First-principles data

Q: What does r2SCAN give for Ti<sub>5</sub>Co<sub>4</sub>Pt (P4/mmm, #123)?
A: The net magnetic moment is 0.32 μB per atom.

Q: What does r2SCAN give for YCuO<sub>3</sub> (R-3c, #167) (remark: doubtful: two programs disagree under PBEsol)?
A: The reflectance at 589 nm is 30.11 % and the extinction coefficient at 589 nm is 1.541.

Task: estimate the mBEEF result for LiIn<sub>2</sub>AsS<sub>2</sub> (I-4m2, #119).
Answer: volume 24.7 Å³ per atom

Q: What does OFR2 give for ZrPtGe4 (P2/m)?
A: The density of states within about 0.2 eV of the Fermi level is 0.509 states/eV per atom.

Task: estimate the SevenNet-l3i5 (machine-learned potential) result for CsSnTe<sub>2</sub> (I4/mcm, #140).
Answer: formation energy -0.58 eV per atom

Task: estimate the PBEsol result for Ag<sub>2</sub>AuCu<sub>5</sub> (Amm2, #38) (under 15 GPa pressure).
Answer: density of states within about 0.2 eV of the Fermi level 0.271 states/eV per atom

Q: What does PBEsol give for Mn2CrSiS6 (R3) (on the lattice of Mn2CrGeS6)?
A: The computed band gap is 0.00 eV.

Task: estimate the DSH+SOC result for SnSSe (Ima2, #46).
Answer: computed smallest direct gap 3.331 eV

Task: estimate the r2SCAN result for SiGe (P-3m1, #164).
Answer: lowest optical phonon at the zone centre (negative if imaginary) 65.97 cm⁻¹

Q: What does HSE06 give for IrRe<sub>3</sub> (Pm-3m, #221)?
A: The computed band gap is 0.00 eV.

Task: estimate the evGW0@r2SCAN result for B4BiAsSb2 (Amm2) (+1.6% biaxial strain in the (001) plane).
Answer: computed band gap 0.85 eV

Q: What does LDA give for ScIrRuB<sub>2</sub> (I-4m2, #119)?
A: The density of states within about 0.2 eV of the Fermi level is 0.364 states/eV per atom.

Task: estimate the PBEsol result for YGaF<sub>6</sub> (Fm-3m, #225) (remark: without LO-TO splitting).
Answer: highest zone-center phonon frequency 642 cm⁻¹

Q: What does WC give for Nb<sub>2</sub>WTiO<sub>8</sub> (Cmmm, #65)?
A: The formation energy is -2.60 eV per atom.

Q: What does PBEsol give for EuCuSBr (P4/nmm, #129)?
A: The density is 6.441 g/cm³, the mean distance to the nearest neighbour is 2.707 Å, the lattice constant a is 4.581 Å, the lattice constant c is 8.046 Å and the mean distance from the Br site to its 8 nearest neighbours is 3.112 Å.

Task: estimate the PBEsol result for InAlS<sub>2</sub> (Cm, #8) (remark: without LO-TO splitting).
Answer: highest zone-center phonon frequency 497 cm⁻¹

Q: What does PET-OMat-S (machine-learned potential) give for Mg<sub>2</sub>Hg<sub>2</sub>ZnTe<sub>5</sub> (R3m, #160)?
A: The formation energy is -0.49 eV per atom.

Q: What does EV93 give for ZrAuIn (P-43m, #215)?
A: The density of states within about 0.4 eV of the Fermi level is 0.803 states/eV per atom.

Q: What does HSE06+D3(BJ) give for BNH2 (P43212) (at 1.5 GPa)?
A: The mean electron effective mass is 1.36 electron masses.

Q: What does PBEsol give for AgAuTl<sub>2</sub>Te<sub>8</sub> (P-1, #2)?
A: The formation energy is -0.02 eV per atom.

Task: estimate the r2SCAN result for Ca<sub>4</sub>AgO<sub>5</sub> (I4/m, #87).
Answer: formation energy -2.61 eV per atom

Q: What does PBEsol give for alpha-Sn (Fd-3m, #227) (shear strain of +1.5% between the [001] and [110] directions)?
A: The density of states within about 0.2 eV of the Fermi level is 0.074 states/eV per atom, the energy relative to the unstrained cell is 0.493 meV/atom and the shear stress is 0.340 GPa.

Task: estimate the r2SCAN result for MgZrPd<sub>2</sub> (Fm-3m, #225).
Answer: lattice constant a 6.519 Å, density 7.875 g/cm³, mean distance to the nearest neighbour 2.823 Å and shortest distance from Pd to another atom 2.823 Å

Q: What does PBEsol give for a nanosheet of Sb<sub>2</sub>SeS<sub>2</sub> (biaxial in-plane strain ε = +1.5%)?
A: The hole mass (harmonic mean over directions) is 0.724 m_e, the energy relative to the unstrained cell is 1.726 meV/atom and the mean in-plane stress, positive in tension is 0.466 N/m.